Computed values

heavily indium-doped 3C-SiC (F-43m, doping concentration 3.0×10²¹ cm⁻³, 6.25% C-site substitution), ordered doping, neutral -43m-symmetry centers, lattice parameters constrained to those of the undoped r2SCAN crystal; DFT-r2SCAN (remark: not checked against measurements); mean nearest-neighbor distance of In 2.288 Å; displacement of In from the lattice site 0.00 Å; magnetic moment per dopant 0.10 μB; mean nearest-neighbor distance of the replaced atom in the undoped host 1.887 Å
ZnO (P63mc) with In on 1.39% of the Zn sites (5.9×10²⁰ cm⁻³), periodic array of neutral dopants, at the undoped r2SCAN lattice, site symmetry 3m; DFT-r2SCAN (remark: not checked against measurements); mean nearest-neighbor distance of In 2.064 Å; shortest nearest-neighbor distance of In 2.061 Å; longest nearest-neighbor distance of In 2.074 Å; displacement of In from the lattice site 0.03 Å; mean nearest-neighbor distance of the replaced atom in the undoped host 1.973 Å
β-Ga2O3 (C2/m) with In on 2.5% of the Ga sites (9.5×10²⁰ cm⁻³), periodic array of neutral dopants, site beside 6 O, at the undoped r2SCAN lattice, site symmetry m; DFT-r2SCAN (remark: not checked against measurements); mean nearest-neighbor distance of In 2.132 Å; shortest nearest-neighbor distance of In 2.071 Å; longest nearest-neighbor distance of In 2.191 Å; displacement of In from the lattice site 0.04 Å; mean nearest-neighbor distance of the replaced atom in the undoped host 1.998 Å